Computed values

BaPd2Sb2 (space group #139) by r2SCAN+rVV10 → mean atomic volume 24.6 Å³/atom
LiGdO2 (space group #14) by HSE06 hybrid DFT → enthalpy of formation -2.92 eV per atom
La2ThGeSe3 (space group #9) by HSE06 hybrid DFT → computed smallest valence-to-conduction band separation at the same k-point 0.72 eV
Sc2NiPt (space group #225) by PBEsol, at 300 K with vibrations → finite-temperature volume V at room temperature (DFT-PBEsol, vibrations included) 16.56 Å³/atom
TaMnCo2 (space group #225) by r2SCAN meta-GGA → enthalpy of formation -0.29 eV per atom
Ba2AcNbO6 (space group #148) by r2SCAN meta-GGA → enthalpy of formation -3.24 eV per atom
CoAsO4 (space group #82) by r2SCAN+U → volumetric mass density 3.31 g/cc, energy relative to competing phases 106 meV/atom
LaCdAs2 (space group #11) by r2SCAN+rVV10 → volumetric mass density 6.96 g/cc, energy relative to competing phases 114 meV/atom, energy of cohesion 3.82 eV per atom, DOS at E_F 0.41 per eV per atom
WOs2 (space group #139) by DFT (PBE) → mean atomic volume 15.0 Å³/atom
GdCoSn (space group #62) by DFT (PBE) → mean atomic volume 20.5 Å³/atom
LaMg2FeNi8 (space group #166) by r2SCAN meta-GGA → enthalpy of formation -0.18 eV per atom
UO2(OH)2 (space group Aea2) by r2SCAN+rVV10 → computed smallest valence-to-conduction band separation at the same k-point 2.66 eV
Pb2Mg5Se7 (space group #166) by r2SCAN+rVV10 → mean atomic volume 22.7 Å³/atom
LuCr2Ga4 (space group #139) by r2SCAN meta-GGA → net magnetic moment μ 0.00 Bohr magnetons per atom
MnSe (space group #129) by r2SCAN meta-GGA → computed energy gap 1.82 eV; vs measured: MnSe (NaCl type, Fm-3m): band gap 2.5 eV
NaRhGeO4 (space group #74) by r2SCAN meta-GGA → volumetric mass density 5.53 g/cc, energy relative to competing phases -3 meV/atom, energy of cohesion 4.69 eV per atom